Compound	System	Method	Isotropic ¹³C hyperfine coupling a [MHz]	Axial ¹³C hyperfine coupling b (A∥ = a + 2b) [MHz]	Net spin on the atom (in its Voronoi cell) [electrons]
4H-SiC	defect pair of a vacancy on the Si sublattice and a Cl dopant on a C site, 4H polytype, charge 0, spin 1/2, on the hexagonal site of C and the quasi-cubic site of Si, about C1 symmetry, nucleus: C with 3 Si at 1.83 to 1.84 Å, with the most spin	DD-PBE0 on HSE06 geometries	83.9	51.5	0.581